Calculated properties

[DFT-r2SCAN] HfZr3 (space group P-6m2): computed VBM–CBM gap = 0.0 eV
[DFT-PBEsol] In2AlP2Sb (space group Imm2), neutral In-on-Al antisite (InAl), 30-atom simulation cell, with respect to the elemental phases: formation energy = 0.4 eV
[PET-OMat-S (machine-learned potential)] Ca2Y2CAs2 (space group P-6m2): compression modulus = 57 GPa
[DFT-PBEsol] Ga7FeSe8 (space group P3m1), near configuration (remark: doubtful: it includes the strain energy of another functional's geometry): pair association energy (negative favors association) = -0.286 eV
[MACE-MPA-0 (machine-learned potential)] Co2TiSnO6 (space group R3): Voigt–Reuss–Hill shear modulus = 58.75 GPa, Young's modulus E in the Hill approximation = 157.4 GPa, stiffness matrix element C11 = 262.1 GPa, stiffness matrix element C12 = 136.4 GPa, stiffness matrix element C13 = 109.4 GPa, stiffness matrix element C33 = 240.5 GPa
[DFT (LDA)] Sb2Te3 (space group R-3m), atomically thin sheet, 3-layer: valence band maximum below the vacuum level = 4.6 eV
[DFT-PBEsol] Cr, (111) slab, around 11 angstroms thick, outermost chromium swapped out for manganese: electron work function = 4.5 eV
[DFT-PBE] beta-tin Si, Sb at a substitutional site (SbSi), 1/48 substitution (remark: doubtful: it includes the strain energy of another functional's geometry): substitutional energy = 0.8 eV